Simulation summary

crystal	case	functional	remark	intersite spread in the chemical shift of the In 3d photoelectron binding energy (1σ, restricted to the 13 sites where that atom is In) [eV]
amorphous 5:1:3 indium-gallium-zinc oxide	metal atom (of those within 4 Å) whose 1s level changes most at an O vacancy (charge +2)	HSE06 ΔSCF on r2SCAN geometries	not checked against measurements; a learned potential made the glass; some sites aren't minima in HSE06; some sites include a lasting rearrangement of the glass	0.31